Calculated properties

LAK predicts that orthorhombic Mg2LaYPd2Si4 (No. 21) (remark: doubtful: it includes the strain energy of another functional's geometry) has a MgLaPdSi2–MgYPdSi2 mixing energy (I-4m2 endmembers as reference) of 10.61 meV/atom.